Calculations on α-thorium dicarbide (C2/c) with r2SCAN yield a net magnetic moment μ of 0.00 μB/atom.